{"compound": "trigonal tellurium", "method": "PBEsol+D4", "Hill shear modulus [GPa]": 27.74, "E_Hill [GPa]": 68.69, "C11 [GPa]": 65.58, "C12 [GPa]": 15.26, "C13 [GPa]": 40.25, "C33 [GPa]": 100.8, "observed": "shear modulus 16 GPa (trigonal), Young's modulus 41 GPa, C11 34.4 GPa (trigonal, single crystal, 298 K), C12 8.6 GPa (trigonal, single crystal), C13 25 GPa (trigonal, adiabatic), C33 72.2 GPa (trigonal, single crystal)"}
{"compound": "InGa2P3", "space_group": "P3m1", "method": "PET-OMat-S (machine-learned potential)", "Hill shear modulus [GPa]": 39.87, "E_Hill [GPa]": 100.1, "C11 [GPa]": 124.9, "C12 [GPa]": 40.60, "C13 [GPa]": 34.75, "C33 [GPa]": 145.4}
{"compound": "Al1 Co8 Mo2 Ti1", "space_group": "P3m1, trigonal", "method": "EAM (force field)", "Hill shear modulus [GPa]": 53.59, "E_Hill [GPa]": 143.9, "C11 [GPa]": 241.4, "C12 [GPa]": 114.0, "C13 [GPa]": 105.6, "C33 [GPa]": 238.5}
{"compound": "Cr1 N2 Ti1", "space_group": "P4/mmm, tetragonal", "method": "MACE-MPA-0 (machine-learned potential)", "Hill shear modulus [GPa]": 87.06, "E_Hill [GPa]": 229.4, "C11 [GPa]": 298.7, "C12 [GPa]": 174.0, "C13 [GPa]": 123.8, "C33 [GPa]": 460.3}
{"compound": "Hf3 Se8 Zr1", "space_group": "Pmm2, orthorhombic", "method": "SevenNet-0 (machine-learned potential)", "Hill shear modulus [GPa]": 17.19, "E_Hill [GPa]": 48.68, "νH": 0.416, "polycrystalline P-wave velocity [km s⁻¹]": 4.020, "polycrystalline transverse sound velocity [km s⁻¹]": 1.525, "Debye temperature from elastic constants [K]": 179.7}
{"compound": "GaAlAsSb", "space_group": "Pmm2", "method": "PET-OMAD-S (machine-learned potential)", "Hill shear modulus [GPa]": 32.24, "E_Hill [GPa]": 81.09, "νH": 0.258, "Vickers hardness (empirical model) [GPa]": 4.868, "polycrystalline P-wave velocity [km s⁻¹]": 4.570, "polycrystalline transverse sound velocity [km s⁻¹]": 2.610}
{"compound": "cubic strontium hafnium oxide", "space_group": "Pm-3m, cubic", "method": "DFT-PBE", "Hill shear modulus [GPa]": 99.86, "E_Hill [GPa]": 248.8, "C11 [GPa]": 341.0, "C12 [GPa]": 74.39, "C44 [GPa]": 82.19, "observed": "SrHfO3 (orthorhombic perovskite, Pnma): shear modulus 87.9 GPa (ceramic, 298 K, 91% dense, ultrasonic pulse-echo); SrHfO3 (perovskite, Pnma): Young's modulus 194 GPa"}
{"compound": "As2 In3 P1", "space_group": "I-4m2, tetragonal", "method": "GFN1-xTB (tight binding)", "Hill shear modulus [GPa]": 16.87, "E_Hill [GPa]": 46.09, "C11 [GPa]": 84.27, "C12 [GPa]": 37.73, "C13 [GPa]": 49.70, "C33 [GPa]": 72.91}
{"compound": "Ag1 Cl2 Li1", "space_group": "Pmn2_1, orthorhombic", "method": "SevenNet-0 (machine-learned potential)", "Hill shear modulus [GPa]": 5.88, "E_Hill [GPa]": 16.36, "νH": 0.391, "polycrystalline P-wave velocity [km s⁻¹]": 3.225, "polycrystalline transverse sound velocity [km s⁻¹]": 1.366, "Debye temperature from elastic constants [K]": 158.4}
{"compound": "Ge3 S4 Sn1", "space_group": "Cmmm, orthorhombic", "method": "SevenNet-0 (machine-learned potential)", "Hill shear modulus [GPa]": 27.05, "E_Hill [GPa]": 69.86}
{"compound": "TiO2 (titania)", "space_group": "Pa-3, cubic", "system": "constrained to the SnO2 lattice", "method": "PET-MAD-S 1.6+D3(BJ) (machine-learned potential)", "Hill shear modulus [GPa]": 71.77, "E_Hill [GPa]": 182.4, "C11 [GPa]": 250.4, "C12 [GPa]": 73.76, "C44 [GPa]": 62.45, "νH": 0.271, "observed": "unstrained TiO2 (rutile, P42/mnm): shear modulus 113.6 GPa (298 K), Young's modulus 282 GPa (polycrystal, 298 K), Poisson's ratio 0.29"}
{"compound": "Mo3 W4", "space_group": "Fmm2, orthorhombic", "method": "EAM (force field)", "Hill shear modulus [GPa]": 143.1, "E_Hill [GPa]": 369.4, "νH": 0.290, "polycrystalline P-wave velocity [km s⁻¹]": 5.616, "polycrystalline transverse sound velocity [km s⁻¹]": 3.053, "Debye temperature from elastic constants [K]": 404.1}